r2SCAN meta-GGA gives MnTe2 (space group Pa-3) a density of states within about 0.4 eV of the Fermi level of 0.467 states/eV per atom, a spin polarisation near the Fermi level of 13.86 % and a largest spin moment on one atom of 3.700 μB. Experiment gives it an ordered moment of 5 μB (pyrite, for Mn).

r2SCAN meta-GGA predicts that cubic Ag3 As1 O4 (space group P-43n) (on the lattice of Ag3PO4) has a density of states within about 0.4 eV of the Fermi level of 0.249 states/eV per atom.

r2SCAN+SOC predicts that hexagonal P8 Si3 Zr3 (space group P-6) has a density of states within about 0.4 eV of the Fermi level of 0.288 states/eV per atom.

r2SCAN meta-GGA predicts that AuAg2CuIn12 (space group Pmm2) (-0.8% biaxial strain in the (100) plane) has a density of states within about 0.4 eV of the Fermi level of 0.321 states/eV per atom and a mean in-plane stress, positive in tension of -0.556 GPa.